Calculated properties

With hybrid DFT (HSE06), we obtain for a V_O–2H complex near the a-Al$_2$O$_3$/β-Ga$_2$O$_3$($\bar{2}$01) interface (distance into β-Ga$_2$O$_3$ from interface 1: 3.3 Å) (remark: one site in one model; not checked against measurements) a binding energy (positive if bound) relative to 2 separate atoms of interstitial H 4.3 Å into the β-Ga2O3 (Fermi level at the CBM of β-Ga2O3) of 1.68 eV.